DFT results

Crystal & System & Method & Remark & Thermochemical threshold E_th(0 K) [eV] \\
\hline
gas-phase dissociative ionization e⁻ + GaH2(NEt2) → GaH(NEt2) + H⁺ + 2 e⁻ & - & PBE0-D3(BJ)//ωB97X-D3(BJ) & not checked against measurements & 16.96 \\
gas-phase dissociative electron attachment e⁻ + SiHMeCl → SiHMe + Cl⁻ & - & ωB97M-V//ωB97X-D3(BJ) & not checked against measurements & 0.08 \\
H⁻ + LuH⁺ ion-pair channel of gas-phase LuH₂ under electron impact & - & PBE0-D3(BJ)//ωB97X-D3(BJ) & not checked against measurements & 8.34 \\
the gas-phase ion-pair formation e⁻ + Si(tBu)Cl2 → SiCl2⁻ + tBu⁺ + e⁻ & - & B2GP-PLYP-D3(BJ)//ωB97X-D3(BJ) & not checked against measurements & 7.28 \\
the gas-phase dissociative electron attachment e⁻ + GaH2(AsH3) → GaH(AsH3)⁻ + H & - & B2GP-PLYP-D3(BJ)//ωB97X-D3(BJ) & not checked against measurements & 1.62 \\
the gas-phase dissociative electron attachment e⁻ + AlClI → AlCl⁻ + I & - & B2GP-PLYP-D3(BJ)//ωB97X-D3(BJ) & not checked against measurements & 1.52 \\
gas-phase ion-pair formation e⁻ + EtSH → C2H5⁺ + SH⁻ + e⁻ & parent molecule: ethanethiol & r2SCAN-D4//ωB97X-D3(BJ) & not checked against measurements & 8.96 \\
gas-phase dissociative ionization e⁻ + AlMe(tBu) → Al(tBu) + CH3⁺ + 2 e⁻ & - & r2SCAN-D4//ωB97X-D3(BJ) & not checked against measurements & 12.18 \\
dissociative (e,2e) ionization of gas-phase RuCl(CO) to CO⁺ and neutral RuCl & - & B2GP-PLYP-D3(BJ)//ωB97X-D3(BJ) & not checked against measurements; a ground state's spin is unsure & 15.98 \\
gas-phase ion-pair formation e⁻ + Sr(allyl) → Sr⁺ + allyl⁻ + e⁻ & - & r2SCAN-D4//ωB97X-D3(BJ) & not checked against measurements & 6.87 \\
gas-phase ion-pair formation e⁻ + Zr(OMe)3(SMe) → Zr(OMe)3⁺ + SMe⁻ + e⁻ & - & r2SCAN-D4//ωB97X-D3(BJ) & not checked against measurements & 7.71 \\
gas-phase ion-pair formation e⁻ + CuCl(C2Me2) → CuCl⁻ + MeC≡CMe⁺ + e⁻ & C2Me2: 2-butyne & PBE0-D3(BJ)//ωB97X-D3(BJ) & not checked against measurements & 9.54 \\
the gas-phase dissociative electron attachment e⁻ + MoCl3Br2 → MoCl3Br + Br⁻ & - & PBE0-D3(BJ)//ωB97X-D3(BJ) & not checked against measurements & -1.99 \\
the gas-phase ion-pair formation e⁻ + AlMe(SMe) → AlMe⁺ + SMe⁻ + e⁻ & - & r2SCAN-D4//ωB97X-D3(BJ) & not checked against measurements & 8.43 \\
electron-impact ion-pair formation from gas-phase NbO(OH) yielding NbO⁺ and OH⁻ & - & r2SCAN-D4//ωB97X-D3(BJ) & not checked against measurements & 10.49 \\
reaction Co(CO)₂(g) + e⁻ → Co(CO)⁻(g) + CO⁺(g) + e⁻ & - & PBE0-D3(BJ)//ωB97X-D3(BJ) & not checked against measurements; the double hybrid and the other functionals disagree & 14.99 \\
gas-phase dissociative ionization e⁻ + InMe2(GeH3) → InMe(GeH3) + CH3⁺ + 2 e⁻ & - & B2GP-PLYP-D3(BJ)//ωB97X-D3(BJ) & not checked against measurements & 12.36 \\
gas-phase dissociative ionization e⁻ + ZrCl3(StBu) → ZrCl2(StBu)⁺ + Cl + 2 e⁻ & - & PBE0-D3(BJ)//ωB97X-D3(BJ) & not checked against measurements & 11.49 \\
the gas-phase dissociative ionization e⁻ + PI2 → PI + I⁺ + 2 e⁻ & - & ωB97M-V//ωB97X-D3(BJ) & not checked against measurements & 12.30 \\
the gas-phase dissociative electron attachment e⁻ + CaCl2 → CaCl + Cl⁻ & - & CCSD(T)//ωB97X-D3(BJ) & not checked against measurements & 1.45 \\
gas-phase negative ion formation via e⁻ + LaOBr → LaO⁻ + Br & - & r2SCAN-D4//ωB97X-D3(BJ) & not checked against measurements & 3.61 \\
the gas-phase dissociative ionization e⁻ + Hf(NMe2)(OH)2 → Hf(NMe2)(OH)⁺ + OH + 2 e⁻ & - & ωB97M-V//ωB97X-D3(BJ) & not checked against measurements & 11.58 \\
the gas-phase dissociative electron attachment e⁻ + AsMe2 → AsMe⁻ + CH3 & - & B2GP-PLYP-D3(BJ)//ωB97X-D3(BJ) & not checked against measurements & 1.82 \\
dissociative electron attachment to gas-phase InO yielding O⁻ and In & - & r2SCAN-D4//ωB97X-D3(BJ) & not checked against measurements & 1.99 \\
e + RuCl₂(OH) → OH + RuCl₂+ + 2e (dissociative ionization, gas phase) & - & ωB97M-V//ωB97X-D3(BJ) & not checked against measurements; a ground state's spin is unsure & 12.18 \\
gas-phase dissociative ionization e⁻ + CF3OCF3 → CF3O⁺ (much stretched) + CF3 + 2 e⁻ & parent molecule: bis(trifluoromethyl) ether & B2GP-PLYP-D3(BJ)//ωB97X-D3(BJ) & this method's mean absolute error is over its lab check's limit; DFT may falsely share the charge between the ion's pieces & 17.18 \\
gas-phase dissociative ionization e⁻ + GeMe(CF3) → Ge(CF3) + CH3⁺ + 2 e⁻ & - & ωB97M-V//ωB97X-D3(BJ) & not checked against measurements & 12.57 \\
gas-phase dissociative ionization e⁻ + TaEtCl → TaEt + Cl⁺ + 2 e⁻ & - & r2SCAN-D4//ωB97X-D3(BJ) & not checked against measurements; a ground state's spin is unsure & 18.49 \\
dissociative electron ionisation of an isolated NbCl₅(OH₂) molecule into NbCl₄(OH₂)⁺, atomic chlorine and 2 outgoing electrons & - & ωB97M-V//ωB97X-D3(BJ) & not checked against measurements & 10.34 \\
gas-phase dissociative electron attachment e⁻ + TiCl3(SMe) → TiCl2(SMe)⁻ + Cl & - & B2GP-PLYP-D3(BJ)//ωB97X-D3(BJ) & not checked against measurements & 2.51 \\
dissociative electron ionisation of an isolated RuBr(CO)₂ molecule into Ru(CO)₂⁺, atomic bromine and 2 outgoing electrons & - & PBE0-D3(BJ)//ωB97X-D3(BJ) & not checked against measurements & 10.96 \\
dissociative (e,2e) reaction of gas-phase SO₂F leading to neutral SOF and the O⁺ ion & - & r2SCAN-D4//ωB97X-D3(BJ) & not checked against measurements & 17.59 \\